Relaxed structures from a DFT study of these cases:
- the Cu-N pair (Cu on Ru's site and interstitial N) in RuAl (Pm-3m); CsCl type structure, 108-site supercell
- Cu on Ru's site in RuAl (Pm-3m); CsCl type structure, 108-site supercell
- interstitial N in RuAl (Pm-3m); CsCl type structure, 108-site supercell

They can include metastable forms, forms that only their symmetry keeps from distorting, and reference structures, such as a clean host or a free molecule. Many lattices were held, and may come from another functional. Learned potentials proposed many of the starting structures, and made any amorphous part.

A supercell with Cu in place of Ru and interstitial N (54 Al, 1 Cu, 1 N and 53 Ru atoms), relaxed in r2SCAN:
109
Lattice="8.9484 0 8.9484 0 8.9484 8.9484 -8.9484 0 8.9484" pbc="T T T"
Ru -0.002 0 0.002
Ru -2.989 0 2.989
Ru -0.031 0 2.993
N -4.454 0 4.454
Al -1.487 1.541 4.471
Al 1.49 1.482 4.477
Cu -5.995 0 5.995
Ru -3.009 0 5.958
Ru -0.041 0 5.954
Ru 2.982 0 5.966
Ru -2.965 3.018 5.989
Ru 0.007 2.982 5.969
Ru 2.978 2.974 5.971
Ru -0.003 5.964 5.971
Al -1.489 1.502 7.46
Al 1.494 1.468 7.455
Al 4.472 1.482 7.459
Al -4.439 1.56 7.49
Al -1.479 4.485 7.462
Al 1.477 4.466 7.471
Ru -5.959 0 8.876
Ru -2.983 0 8.914
Ru 0.003 0 8.945
Ru 0.002 2.972 8.946
Ru 2.979 2.982 8.941
Ru 2.994 0 8.989
Ru 5.955 0 8.98
Ru -2.968 2.995 8.962
Ru -0.013 5.961 8.961
Ru 2.977 5.964 8.952
Al -7.458 1.475 10.432
Al -4.476 1.48 10.421
Al -1.487 1.471 10.436
Al 1.489 1.502 10.437
Al 4.477 1.541 10.435
Al 7.457 1.503 10.44
Al -4.48 4.461 10.433
Al -1.481 4.463 10.429
Al 1.486 4.485 10.427
Al 4.468 4.487 10.433
Al -1.491 7.445 10.44
Al 1.491 7.473 10.432
Ru -5.969 0 11.916
Ru -2.979 0 11.927
Ru 0.035 0 11.931
Ru -8.94 2.986 11.928
Ru -5.969 2.965 11.929
Ru -2.98 2.962 11.928
Ru -0.013 2.995 11.917
Ru 2.959 3.018 11.913
Ru 5.992 3.032 11.905
Ru -2.957 5.916 11.905
Ru 0.009 5.963 11.928
Ru 2.98 5.984 11.929
Ru 2.99 0 11.958
Al -4.477 1.478 13.426
Al -1.473 1.48 13.424
Al 1.458 1.56 13.388
Al 4.489 1.82 13.408
Al -4.478 4.43 13.426
Al -7.463 4.469 13.425
Al -1.485 4.461 13.428
Al 1.486 4.48 13.425
Al 4.471 4.519 13.426
Al 7.464 4.487 13.428
Al -4.46 7.129 13.408
Al -1.487 7.408 13.42
Al 1.49 7.466 13.425
Al 4.471 7.47 13.426
Ru -2.967 0 14.918
Ru 0.073 0 14.907
Ru -2.981 2.965 14.917
Ru -0.003 2.984 14.92
Ru 2.952 2.977 14.945
Ru -2.965 5.93 14.938
Ru -5.997 5.972 14.945
Ru 0.007 5.966 14.918
Ru 2.978 5.974 14.919
Ru 5.967 5.984 14.917
Al -1.483 1.475 16.406
Al 1.449 1.529 16.447
Al -4.477 4.469 16.411
Al -1.479 4.463 16.41
Al 1.477 4.482 16.419
Al 4.472 4.48 16.411
Al -7.499 7.42 16.447
Al -4.439 7.388 16.439
Al -1.489 7.446 16.408
Al 1.494 7.481 16.403
Al 4.472 7.466 16.407
Al 7.465 7.473 16.406
Ru -2.98 2.986 17.888
Ru -0.013 2.988 17.909
Ru 2.977 2.984 17.9
Ru -2.968 5.953 17.91
Ru 0.002 5.976 17.894
Ru 2.979 5.966 17.889
Ru 5.968 5.963 17.888
Al -1.481 4.486 19.378
Al 1.486 4.463 19.375
Al 1.489 7.446 19.386
Al 4.477 7.408 19.384
Al -4.476 7.469 19.369
Al -1.487 7.477 19.384
Ru 2.959 5.93 20.861
Ru -2.98 5.987 20.877
Ru -0.013 5.953 20.865
Al 1.458 7.388 22.336
Al -1.473 7.469 22.372

A supercell with Cu in place of Ru and interstitial N (54 Al, 1 Cu, 1 N and 53 Ru atoms), relaxed in r2SCAN:
109
Lattice="8.9484 0 8.9484 0 8.9484 8.9484 -8.9484 0 8.9484" pbc="T T T"
Ru 0.006 0.002 2.982
Ru 0 2.977 2.98
Al -1.491 1.505 4.477
Al 1.487 1.472 4.481
Ru -3.011 0.044 5.994
Ru -0.011 0.002 5.97
Ru 0.001 2.977 5.971
Ru 2.958 2.952 5.99
Al -4.445 1.54 7.5
Al -1.483 1.506 7.473
Al 1.481 1.473 7.467
Al 4.468 1.472 7.461
Al -1.49 4.492 7.453
Al 1.491 4.477 7.458
Ru -5.972 0.003 8.893
Ru -2.979 0.003 8.948
Ru 5.966 0.002 8.942
Ru 0.002 2.994 8.946
Ru 2.977 2.977 8.947
Ru 5.968 2.977 8.948
Ru 0.003 8.937 8.946
Ru 2.978 0.002 8.96
Ru -2.967 2.995 8.959
Ru -2.992 5.97 8.973
Ru -0.012 5.956 8.961
Al -7.469 1.475 10.415
Al -4.479 1.475 10.422
Al -1.474 1.47 10.423
Al 1.476 1.506 10.432
Al 4.472 1.505 10.439
Al 7.473 1.498 10.424
Al -4.48 4.437 10.437
Al -1.495 4.474 10.444
Al 1.495 4.492 10.439
Al 4.467 4.48 10.431
Al 1.492 7.443 10.43
Al -1.492 7.47 10.441
Ru 0 0.003 11.928
Ru 5.988 0.047 11.909
Ru -5.992 2.936 11.91
Ru -2.959 2.931 11.908
Ru -0.01 2.995 11.916
Ru 2.977 2.997 11.928
Ru 5.984 3.014 11.913
Ru -5.963 5.969 11.939
Ru -2.983 5.965 11.932
Ru -0.025 5.97 11.941
Ru 2.981 5.969 11.931
Ru 2.977 8.933 11.914
Ru 2.954 0.044 11.96
Al -4.479 1.433 13.427
Al -1.473 1.475 13.427
Al 1.449 1.54 13.393
Al 4.511 1.572 13.386
Al -4.469 4.137 13.418
Al -7.466 4.441 13.422
Al -1.489 4.437 13.428
Al 1.486 4.474 13.425
Al 4.471 4.473 13.425
Al 7.466 4.48 13.43
N -4.475 5.955 13.423
Al -1.495 7.499 13.425
Al 1.489 7.456 13.428
Al 4.468 7.458 13.429
Al -4.45 7.773 13.399
Ru 0.055 0.003 14.92
Cu 2.959 0.044 14.938
Ru -2.962 2.936 14.941
Ru 2.979 2.945 14.917
Ru 0.004 2.982 14.919
Ru 5.969 2.997 14.92
Ru -8.92 5.966 14.909
Ru -5.963 6.006 14.911
Ru -2.991 5.969 14.911
Ru -0.026 5.97 14.908
Ru 2.98 5.956 14.917
Ru 5.966 5.969 14.916
Ru 2.977 8.934 14.92
Ru 5.983 8.933 14.92
Al -1.466 1.475 16.418
Al 1.451 1.534 16.445
Al -4.473 4.441 16.414
Al -1.492 4.47 16.399
Al 1.493 4.484 16.404
Al 4.471 4.474 16.411
Al -7.487 7.429 16.435
Al 1.495 7.445 16.402
Al 7.467 7.443 16.404
Al -4.441 7.458 16.448
Al -1.498 7.464 16.406
Al 4.469 7.456 16.408
Ru -0.009 3.005 17.906
Ru 2.978 2.982 17.893
Ru -5.961 5.966 17.869
Ru -2.976 5.954 17.883
Ru 0.004 5.968 17.892
Ru 2.989 5.97 17.922
Ru 0.005 8.936 17.892
Al -1.487 4.492 19.384
Al 1.497 4.47 19.388
Al -1.488 7.448 19.385
Al -4.478 7.455 19.371
Al 1.491 7.464 19.395
Al 4.472 7.499 19.391
Ru -2.983 5.97 20.88
Ru 0.013 5.954 20.873
Ru -2.98 8.931 20.876
Al 1.449 7.458 22.338
Al -1.474 7.455 22.375

A supercell with Cu in place of Ru and interstitial N (54 Al, 1 Cu, 1 N and 53 Ru atoms), relaxed in r2SCAN:
109
Lattice="8.9484 0 8.9484 0 8.9484 8.9484 -8.9484 0 8.9484" pbc="T T T"
Ru -2.979 0 2.988
Ru 0.032 0 2.982
Ru 0.001 2.983 2.991
Al -1.497 1.475 4.48
Al 1.494 1.493 4.48
Ru 2.988 0 5.936
Cu -5.967 0 5.987
Ru -3.045 0 5.99
Ru -0.013 0 5.966
Ru -2.981 2.984 5.964
Ru 0.005 2.969 5.968
Al 4.468 1.478 7.442
Al -1.478 4.487 7.436
Al 1.48 4.47 7.441
Al -1.501 1.495 7.453
Al 1.493 1.467 7.451
Al -4.445 1.562 7.483
Ru -5.962 0 8.897
Ru 5.966 0 8.943
Ru -2.95 3.035 8.936
Ru 0.005 2.981 8.94
Ru 2.977 2.961 8.938
Ru 5.967 2.96 8.939
Ru 2.962 5.924 8.926
Ru -8.917 0 8.952
Ru -2.991 0 8.952
Ru -0.029 0 8.953
Ru 2.98 0 8.956
Ru -0.014 5.952 8.954
N -4.473 0 10.435
Al -7.463 1.531 10.432
Al -1.487 1.525 10.441
Al 1.486 1.483 10.448
Al 4.47 1.482 10.45
Al 7.468 1.478 10.439
Al -4.473 1.823 10.443
Al 4.468 4.421 10.439
Al -4.48 4.527 10.439
Al -1.484 4.488 10.439
Al 1.49 4.46 10.438
Al 1.486 7.418 10.432
Al -1.48 7.47 10.439
Ru -5.962 0 11.91
Ru -2.988 0 11.931
Ru -0.026 0 11.926
Ru -0.01 2.998 11.923
Ru 2.978 2.966 11.937
Ru 5.984 2.978 11.925
Ru -2.964 5.97 11.925
Ru 0.001 5.966 11.94
Ru 2.979 0 11.989
Ru -5.992 3.023 11.96
Ru -2.96 3.026 11.962
Ru 2.956 5.926 11.96
Ru 5.988 5.923 11.962
Al -4.478 1.525 13.432
Al -1.482 1.495 13.426
Al 1.452 1.514 13.386
Al 4.509 1.518 13.397
Al -7.469 4.496 13.44
Al -4.477 4.495 13.433
Al -1.476 4.489 13.447
Al 1.479 4.452 13.44
Al 4.471 4.453 13.433
Al 7.473 4.46 13.447
Al -4.439 7.431 13.397
Al 4.47 7.423 13.432
Al -1.497 7.474 13.428
Al 1.494 7.455 13.429
Ru -2.975 0 14.887
Ru 0.061 0 14.914
Ru 2.978 2.931 14.909
Ru -5.971 2.995 14.917
Ru -2.982 2.98 14.918
Ru 0.002 2.971 14.916
Ru -5.97 6.018 14.909
Ru -2.981 5.964 14.913
Ru 0.005 5.98 14.916
Ru 2.978 5.954 14.917
Ru 5.967 5.968 14.918
Al -1.478 1.471 16.4
Al 1.463 1.532 16.44
Al -4.476 4.468 16.395
Al -1.478 4.461 16.385
Al 1.48 4.478 16.39
Al 4.472 4.48 16.395
Al -7.485 7.417 16.44
Al -4.445 7.387 16.431
Al -1.501 7.453 16.402
Al 1.493 7.481 16.399
Al 4.468 7.471 16.391
Al 7.47 7.477 16.4
Ru -0.014 2.997 17.903
Ru 2.962 3.024 17.874
Ru -2.95 5.913 17.884
Ru 0.005 5.968 17.888
Ru 2.977 5.987 17.886
Ru 5.967 5.989 17.887
Al -1.484 4.46 19.387
Al 1.49 4.488 19.387
Al -4.473 7.125 19.391
Al -1.487 7.423 19.39
Al 1.486 7.466 19.397
Al 4.47 7.466 19.398
Ru -0.01 5.95 20.872
Ru 2.978 5.982 20.886
Al 1.452 7.434 22.334
Al -1.482 7.453 22.375
Ru 0.002 5.977 23.864
